{"formula": "K2Y4Cu4Se9", "sg": "C2/m, #12", "case": "300 K", "xc": "DFT-r2SCAN", "κ_L along a in a single 100 nm grain [W/(m·K)]": 0.83, "phonon thermal conductivity in the b direction inside one 100 nm grain [W/(m·K)]": 1.6, "lattice thermal conductivity along the c axis within a single 100 nm grain [W/(m·K)]": 0.79}
{"formula": "BaAu2GeSe4", "sg": "I222, #23", "case": "300 K", "xc": "r²SCAN+rVV10", "κ_L along a in a single 100 nm grain [W/(m·K)]": 1.2, "phonon thermal conductivity in the b direction inside one 100 nm grain [W/(m·K)]": 0.39, "lattice thermal conductivity along the c axis within a single 100 nm grain [W/(m·K)]": 0.82}
{"formula": "Co3O2F4", "sg": "P21/c, #14", "case": "300 K", "xc": "r²SCAN+U", "κ_L along a in a single 100 nm grain [W/(m·K)]": 4.8, "phonon thermal conductivity in the b direction inside one 100 nm grain [W/(m·K)]": 5.0, "lattice thermal conductivity along the c axis within a single 100 nm grain [W/(m·K)]": 6.7}
{"formula": "CuMg2O3", "sg": "C2/m, #12", "case": "300 K", "xc": "DFT-r2SCAN", "κ_L along a in a single 100 nm grain [W/(m·K)]": 9.3, "phonon thermal conductivity in the b direction inside one 100 nm grain [W/(m·K)]": 10, "lattice thermal conductivity along the c axis within a single 100 nm grain [W/(m·K)]": 9.8}
{"formula": "Ba2CuO2Br", "sg": "R-3m, #166", "case": "300 K", "xc": "r²SCAN+rVV10", "κ_L along a in a single 100 nm grain [W/(m·K)]": 3.7, "phonon thermal conductivity in the b direction inside one 100 nm grain [W/(m·K)]": 3.7, "lattice thermal conductivity along the c axis within a single 100 nm grain [W/(m·K)]": 2.9}
{"formula": "MgGe(BO3)2", "sg": "R-3", "case": "at 300 K", "xc": "DFT-r2SCAN", "κ_L along a in a single 100 nm grain [W/(m·K)]": 15, "phonon thermal conductivity in the b direction inside one 100 nm grain [W/(m·K)]": 15, "lattice thermal conductivity along the c axis within a single 100 nm grain [W/(m·K)]": 7.5}
{"formula": "Y2ZnMnO6", "sg": "P21/c, #14", "case": "600 K", "xc": "r²SCAN+U", "κ_L along a in a single 100 nm grain [W/(m·K)]": 2.3, "phonon thermal conductivity in the b direction inside one 100 nm grain [W/(m·K)]": 2.3, "lattice thermal conductivity along the c axis within a single 100 nm grain [W/(m·K)]": 2.4}
{"formula": "La2O2S (lanthanum oxysulfide)", "sg": "P63/mmc, #194", "case": "600 K", "xc": "DFT-r2SCAN", "κ_L along a in a single 100 nm grain [W/(m·K)]": 3.9, "phonon thermal conductivity in the b direction inside one 100 nm grain [W/(m·K)]": 3.9, "lattice thermal conductivity along the c axis within a single 100 nm grain [W/(m·K)]": 2.3}